Simulation summary

When orthorhombic Zn$_3$MgO$_2$S$_2$ (No. 25) is calculated with PBEsol, the average high-frequency dielectric constant is 7.023 and the n$_∞$ (orientational average) is 2.650.

When tetragonal Al$_4$CuTi$_5$ (No. 123) is calculated with PBEsol, the lowest optical phonon frequency at Γ (imaginary shown as negative) is 82.32 cm⁻¹, the ab-plane electron-phonon resistivity at 300 K is 19.30 μΩ·cm, the ρ$_{ph}$(300 K) along c is 43.61 μΩ·cm, the λ is 0.326 and the electronic mean free path at T = 300 K is 5.403 nm.

We ran PBEsol on LiNbO3-type zinc tin trioxide (+4.5% uniaxial strain parallel to [1$\bar{1}$00]) (remark: doubtful) and found that its static dielectric constant κ is 18.

We ran optB88-vdW on hexagonal PdAg$_5$ (No. 189) and found that its DOS within ~0.2 eV of E$_F$ is 0.282 states/eV per atom.